| formula | symmetry | case | theory | maximum local magnetic moment (PBEsol+U+V) [Bohr magnetons] |
|---|---|---|---|---|
| CrGe2O6 | Amm2 | element: Cr | PBEsol+U+V (U and V by linear response) | 1.94 |